First-principles data

According to VASP (PBE), Sn in Si(001) at −1% strain under As at Δμ = −0.1 eV has a surface energy of 0.399 J/m², a clearing potential of -0.885 eV, a mean surface stress of 1.69 N/m, a distance to a phase boundary of 0.78 eV and a segregation energy of -0.527 eV.